First-principles data

According to r2SCAN+rVV10, the reaction As-Se + HCl → As-Cl + H-Se of one molecule with one As-Se bond in amorphous phase of As$_2$Se$_3$ (at one 2.4 Å bond picked as typical, with the attacked As bonded to 3 Se, and the leaving Se to 1 Se and 1 As at an angle of 97° to the bond) (remark: a learned potential made the glass; other bonds change too; the highest of 2 saddles; includes a lasting rearrangement of the glass) has a ZPE correction to the TS energy (relative to the gas-phase molecule and the empty glass) of 0.02 eV. At the DD-PBE0 on HSE06 geometries level, a complex of an oxygen interstitial and a titanium dopant on a zirconium site in monoclinic zirconium dioxide (P2$_1$/c, no. 14) (charge +1, spin 1/2, about C1 symmetry, nucleus: Zr with 8 O at 2.10 to 2.37 Å, 2.2 Å from the atom with the most spin) shows an e²qQ/h (⁹¹Zr) of -38.9 MHz and an integrated spin magnetization in the atom's Voronoi volume of -0.012 electrons. According to ωB97M-V/SMD//B3LYP-D4, aq. H$_2$O$_2$ oxidation of Al(OH)$_2$(H$_2$O)-NH$_2$ (Al-N bond, AlN cluster model) (3 additional explicit water molecules, 1 M etchant, stepwise oxidation) (remark: this method missed its lab check; probably too high, as this functional overestimates saddles with a long O-O bond; includes the metal's uptake of water; the metal may hold too few waters) has a ΔE$_{el}$ of the second saddle point vs. separated reactants, N-O forms, Al-N breaks, O-O breaks and H transfer of 97.5 kJ/mol. According to PBEsol, an uncharged 180° domain wall in an SnS-type monolayer of SiSe (started on a row with an upper metal, two walls per 10 cells) (remark: not checked against measurements; the gap closes, so it's sensitive to the k-mesh; the wall may be at a saddle, and functionals differ widely) has a domain wall formation energy (< 0 when stripe domains are lower in energy) of 59.63 meV/Å.